| Formula | System | Theory | Remark | Result |
|---|---|---|---|---|
| isolated neutral Li–Pd atom pair | lowest electronic state found, head-on collision, vs. center-of-mass energy | scalar-relativistic Hartree-Fock | not checked against measurements | distance of closest approach (at 1 eV) 1.666 Å; distance of closest approach (at 3 eV) 1.465 Å; distance of closest approach (at 10 eV) 1.197 Å; distance of closest approach (at 30 eV) 0.958 Å; distance of closest approach (at 100 eV) 0.707 Å; distance of closest approach (at 300 eV) 0.501 Å |
| isolated neutral K–Ge atom pair | lowest electronic state found, head-on collision, vs. center-of-mass energy | scalar-relativistic MP2 | not checked against measurements | distance of closest approach (at 1000 eV) 0.523 Å; distance of closest approach (at 3000 eV) 0.3515 Å |
| isolated neutral C–Ta atom pair | lowest electronic state found, head-on collision, vs. center-of-mass energy | scalar-relativistic PBE0 | not checked against measurements | distance of closest approach (at 300 eV) 0.637 Å; distance of closest approach (at 1000 eV) 0.4369 Å; distance of closest approach (at 3000 eV) 0.2902 Å |
| isolated neutral P–Sc atom pair | lowest electronic state found, head-on collision, vs. center-of-mass energy | scalar-relativistic ωB97M-V | not checked against measurements | distance of closest approach (at 1 eV) 1.714 Å; distance of closest approach (at 3 eV) 1.631 Å; distance of closest approach (at 10 eV) 1.440 Å; distance of closest approach (at 30 eV) 1.199 Å; distance of closest approach (at 100 eV) 0.940 Å; distance of closest approach (at 300 eV) 0.688 Å |